crystal & space group & theory & remark & result \\
\hline
silver(I) nitrate (AgNO$_{3}$) & R$\bar{3}$c, no. 167 & GW (G0W0@HSE06) & - & computed direct band gap 5.675 eV \\
NaLi$_{3}$O$_{2}$ & P$\bar{4}$m2, no. 115 & PET-MAD-S 1.6+D3(BJ) (machine-learned potential) & doubtful: the cell is unstable against strain in DFT & stiffness matrix element C11 138.6 GPa; stiffness matrix element C12 70.64 GPa; stiffness matrix element C13 24.52 GPa; stiffness matrix element C33 187.8 GPa; stiffness matrix element C44 -35.68 GPa \\